We ran r2SCAN+rVV10, with independent particles on Sc2OI3 in C2/m (gap: own, wavelength: 193, period: 100, width: 30, height: 150) and found that its n (film, λ = 193 nm) is 1.86 and its 193 nm k value of the film is 1.18.

We ran r2SCAN+rVV10, with independent particles on maslovite (BiPtTe) (gap: HSE06, wavelength: 193, period: 100, width: 30, height: 300) and found that its n (film, λ = 193 nm) is 1.33 and its 193 nm k value of the film is 2.03.

We ran r2SCAN+U, with independent particles on alpha-manganese molybdate (gap: own, wavelength: 193, period: 100, width: 30, height: 150) and found that its n (film, λ = 193 nm) is 1.79 and its 193 nm k value of the film is 1.03.

We ran r2SCAN+rVV10, with independent particles on Sb3Te2 in P-3m1 (gap: HSE06, wavelength: 193, period: 100, width: 30, height: 150) and found that its n (film, λ = 193 nm) is 1.15 and its 193 nm k value of the film is 1.46.